{"compound": "Sc5N4", "space_group": "R-3m", "method": "r²SCAN", "absolute ratio of negative- to positive-Grüneisen mode contributions to thermal expansion at 300 K, calculated with r²SCAN [%]": 0.00, "orientationally averaged coefficient of linear thermal expansion α_L at 300 K from fully quasiharmonic r²SCAN calculations [10⁻⁶/K]": 7.1, "mean linear CTE mismatch with 21 × 10⁻⁶/K at 300 K (r2SCAN) [10⁻⁶/K]": 14.0}
{"compound": "rhombohedral germanium selenide", "method": "r2SCAN+rVV10", "absolute ratio of negative- to positive-Grüneisen mode contributions to thermal expansion at 300 K, calculated with r²SCAN [%]": 18}
{"compound": "SrBe2N2", "space_group": "I4/mcm", "method": "r²SCAN", "absolute ratio of negative- to positive-Grüneisen mode contributions to thermal expansion at 300 K, calculated with r²SCAN [%]": 2, "orientationally averaged coefficient of linear thermal expansion α_L at 300 K from fully quasiharmonic r²SCAN calculations [10⁻⁶/K]": 10.2, "thermoelastic relaxation strength Δ_TE (r²SCAN, T = 300 K) [parts per thousand]": 11.13}
{"compound": "Heusler Fe₂VAl", "method": "r²SCAN", "absolute ratio of negative- to positive-Grüneisen mode contributions to thermal expansion at 300 K, calculated with r²SCAN [%]": 0.00, "orientationally averaged coefficient of linear thermal expansion α_L at 300 K from fully quasiharmonic r²SCAN calculations [10⁻⁶/K]": 6.8, "thermal pressure coefficient αK_T in the Dulong–Petit limit from r2SCAN [MPa/K]": 5.47}
{"compound": "LaNi2P2", "space_group": "P4/nmm", "method": "r²SCAN", "absolute ratio of negative- to positive-Grüneisen mode contributions to thermal expansion at 300 K, calculated with r²SCAN [%]": 0.00, "orientationally averaged coefficient of linear thermal expansion α_L at 300 K from fully quasiharmonic r²SCAN calculations [10⁻⁶/K]": 15.1}
{"compound": "CrZn₅", "space_group": "Cmmm", "method": "r²SCAN", "absolute ratio of negative- to positive-Grüneisen mode contributions to thermal expansion at 300 K, calculated with r²SCAN [%]": 0.00, "orientationally averaged coefficient of linear thermal expansion α_L at 300 K from fully quasiharmonic r²SCAN calculations [10⁻⁶/K]": 24.5, "mean linear CTE mismatch with 21 × 10⁻⁶/K at 300 K (r2SCAN) [10⁻⁶/K]": 0.4}
{"compound": "Mn3Co20B6", "space_group": "Fm-3m", "method": "r²SCAN", "absolute ratio of negative- to positive-Grüneisen mode contributions to thermal expansion at 300 K, calculated with r²SCAN [%]": 0.00, "orientationally averaged coefficient of linear thermal expansion α_L at 300 K from fully quasiharmonic r²SCAN calculations [10⁻⁶/K]": 13.8}
{"compound": "A15 Mo3Sn", "space_group": "Pm-3n", "method": "r²SCAN", "absolute ratio of negative- to positive-Grüneisen mode contributions to thermal expansion at 300 K, calculated with r²SCAN [%]": 0.00, "orientationally averaged coefficient of linear thermal expansion α_L at 300 K from fully quasiharmonic r²SCAN calculations [10⁻⁶/K]": 6.9, "thermal pressure coefficient αK_T in the Dulong–Petit limit from r2SCAN [MPa/K]": 4.72}
{"compound": "CaTaN2", "space_group": "R-3m", "method": "r²SCAN", "absolute ratio of negative- to positive-Grüneisen mode contributions to thermal expansion at 300 K, calculated with r²SCAN [%]": 0.00, "orientationally averaged coefficient of linear thermal expansion α_L at 300 K from fully quasiharmonic r²SCAN calculations [10⁻⁶/K]": 10.0}
{"compound": "Y₃Ni₆Al₂", "space_group": "Im3̄m", "method": "r²SCAN", "absolute ratio of negative- to positive-Grüneisen mode contributions to thermal expansion at 300 K, calculated with r²SCAN [%]": 0.00, "orientationally averaged coefficient of linear thermal expansion α_L at 300 K from fully quasiharmonic r²SCAN calculations [10⁻⁶/K]": 12.5}
{"compound": "LaHf₃N₄", "space_group": "P6₃/mmc", "method": "r²SCAN", "absolute ratio of negative- to positive-Grüneisen mode contributions to thermal expansion at 300 K, calculated with r²SCAN [%]": 0.00, "orientationally averaged coefficient of linear thermal expansion α_L at 300 K from fully quasiharmonic r²SCAN calculations [10⁻⁶/K]": 7.2}
{"compound": "InNbO4", "space_group": "P2/c", "method": "r²SCAN", "absolute ratio of negative- to positive-Grüneisen mode contributions to thermal expansion at 300 K, calculated with r²SCAN [%]": 3, "orientationally averaged coefficient of linear thermal expansion α_L at 300 K from fully quasiharmonic r²SCAN calculations [10⁻⁶/K]": 4.5, "mean thermal pressure coefficient over 300–1000 K (r2SCAN) [MPa/K]": 3.04}